First-principles data

## orthorhombic CuAuS in No. 63
r2SCAN results
density of states within about 0.4 eV of the Fermi energy: 0.056 states/eV per atom

## rhombohedral Ta8Te3 in No. 166
optPBE-vdW results
density of states within about 0.4 eV of the Fermi energy: 1.013 states/eV per atom

## orthorhombic TiHf2O5 in No. 36, external pressure of 2 GPa
PBEsol results
remark: doubtful: the cell's symmetry or starting geometry may have kept it from a lower structure
density of states within about 0.4 eV of the Fermi energy: 0.392 states/eV per atom
near-EF spin polarization: 36.43 %
maximum atom-resolved spin moment: 1.078 μ_B

## rhombohedral B4Al3NAs6 in No. 160
WC results
density of states within about 0.4 eV of the Fermi energy: 0.075 states/eV per atom

## TiVRh in P2/c
optB88-vdW results
density of states within about 0.4 eV of the Fermi energy: 1.047 states/eV per atom

## Cu9In2Ge in P4/mmm
r2SCAN results
density of states within about 0.4 eV of the Fermi energy: 0.294 states/eV per atom

## tetragonal Y2SbTe in No. 123
r2SCAN results
density of states within about 0.4 eV of the Fermi energy: 0.377 states/eV per atom
total-energy difference E − E(ordered R-3m): 6.386 meV per atom

## C12H10AgN12 in P-1
mTASK results
density of states within about 0.4 eV of the Fermi energy: 0.080 states/eV per atom

## monoclinic Sn8Au2Pd3Co in No. 6
r²SCAN+rVV10 results
density of states within about 0.4 eV of the Fermi energy: 0.384 states/eV per atom

## orthorhombic AgC4As3 in No. 46
r²SCAN+D3(BJ) results
density of states within about 0.4 eV of the Fermi energy: 0.244 states/eV per atom

## monoclinic C18H8N4Te2 in No. 12, external pressure of 1 GPa
rVV10 results
density of states within about 0.4 eV of the Fermi energy: 0.150 states/eV per atom

## monoclinic Ga2Mn7O6 in No. 12
r2SCAN results
density of states within about 0.4 eV of the Fermi energy: 0.361 states/eV per atom
near-EF spin polarization: 38.84 %
maximum atom-resolved spin moment: 3.950 μ_B

## Sr3V2Se7 in I4/mmm, at 3 GPa
BEEF-vdW results
density of states within about 0.4 eV of the Fermi energy: 0.597 states/eV per atom
near-EF spin polarization: 68.70 %
maximum atom-resolved spin moment: 1.204 μ_B

## orthorhombic AlGa6NSb6 in No. 44
r2SCAN results
density of states within about 0.4 eV of the Fermi energy: 0.076 states/eV per atom

## hexagonal AlGaCa in No. 194, fixed CaGaSn cell
r2SCAN results
density of states within about 0.4 eV of the Fermi energy: 0.446 states/eV per atom

## tetragonal RhNiMnTa in No. 119, fixed TaMnIrRh cell
HSE06 results
remark: doubtful: it relaxed to a cell whose proportions differ from the given one's by over 8%
density of states within about 0.4 eV of the Fermi energy: 0.448 states/eV per atom
near-EF spin polarization: 25.07 %
maximum atom-resolved spin moment: 4.425 μ_B